Calculated properties

Compound  Space group  Functional  Mean Grüneisen parameter at 300 K by a learned potential
CaAgHg  P-62m  PET-OMAD, quasi-harmonic to first order (on a structure that the potential relaxed and DFT didn't)  1.79
YbAgAs  P-62m  PET-OMat, quasi-harmonic to first order (on a structure that the potential relaxed and DFT didn't)  2.32